Simulation summary

An In atom (neighbours O at 2.04, 2.13, 2.24, 2.27 and 2.30 Å; H at 1.84 Å; nearest metal In at 3.18 Å; 1.84 Å from the defect) at interstitial H (charge -1; as H on metal; nearest metals In at 1.8 Å, In at 2.0 Å, Ga at 2.7 Å, In at 3.5 Å and In at 3.6 Å) in amorphous In-Ga oxide (In:Ga = 2:1) was studied in r2SCAN meta-GGA (remark: such values missed their lab check, which had only other elements; a learned potential made the glass; usually not the lowest form at this charge; includes a lasting rearrangement of the glass), where its ¹¹⁵In quadrupolar coupling constant C_Q equals -262 MHz and its asymmetry parameter of the nuclear quadrupole interaction equals 0.80.
An In atom (bonded to 6 O at 2.11 to 2.45 Å) in amorphous indium-zinc oxide (5:1 In:Zn) (pristine structure from quench run 4) was studied in HSE06 on r2SCAN geometries (remark: such values missed their lab check, which had only other elements; a learned potential made the glass), where its ¹¹⁵In quadrupolar coupling constant C_Q equals 160 MHz.